{"formula": "hydroxylated (101) face of α-cristobalite SiO2 with 4.9 OH nm⁻² present as single silanols", "case": "band of the Si-O stretch of OH bonded to Si (mixed with the motion of the slab's own bonds; the higher in wavenumber of 2 such; one mode per cell) at the reacting site before the step O-HfCl3* + H2O2 → O-HfCl2(OOH)* + HCl (earlier: HfCl4 binds at O-H and loses Cl as HCl), cell area 1.6 nm²", "xc": "HSE06-D3(BJ)", "mean length of the stretching bonds [Å]": 1.610}